| Crystal | System | Theory | Remark | Reaction energy relative to isolated adsorbed species, without coadsorbate interactions [eV] |
|---|---|---|---|---|
| CH2C(CH2)NH* → CH2C(CH2)N* + H* on the Ni/Si-terminated NiSi(010) surface (lattice parameters b < a < c) | - | r2SCAN+rVV10//rev-vdW-DF2 | not checked against measurements | 0.07 |
| cyclo[CCH(O)CH2CH2CCHCHCH2]* → cyclo[CCH(O)CH2CH2CCHCHCH]* + H* on Rh(100) | - | optB88-vdW//rev-vdW-DF2 | not checked against measurements | -0.26 |
| Si(CH3)3(OC(CF3)(CHC(CF3)(O)))* dissociation to CH3* + Si(CH3)2(OC(CF3)(CHC(CF3)(O)))* on the (111) facet of copper | - | rev-vdW-DF2 | not checked against measurements | 0.67 |
| elementary step HCOOH* → CHOH* + O* on EtCp-covered Ir(111) (1.2 EtCp nm⁻²) | periodic surface cell of 1.61 square nanometres | RPBE//rev-vdW-DF2 | not checked against measurements | 0.27 |
| surface reaction MoF5* + SiH3* → MoF4* + SiH3F* on the mixed Mo/Si-terminated (110) surface of tetragonal MoSi2 | - | r2SCAN+rVV10//rev-vdW-DF2 | this method puts whole depositions too far uphill | -1.11 |
| reaction CH3NCH* + O* → CH3NC* + OH* on the Ni(111) surface | - | RPBE//rev-vdW-DF2 | not checked against measurements | -0.23 |
| the reaction TiCp2(NH)* → TiCp2* + NH* on N/Ti-terminated TiN(100) | - | rev-vdW-DF2 | this method puts whole depositions too far uphill | 2.14 |
| SiH2Cl2* → SiH2Cl* + Cl* on Co/Si-terminated CoSi(100) with 2.6 acac per nm² | 1.56 nm² cell, acac: acetylacetonate | RPBE//rev-vdW-DF2 | not checked against measurements; it may split as it lands | 0.01 |